| Crystal | Theory | Shortest Si–Si interatomic distance [Å] |
|---|---|---|
| asymmetric Σ3 (33-1)/(1 1 13) [1-10] tilt boundary in diamond-cubic silicon | DFT-r2SCAN | 2.31 |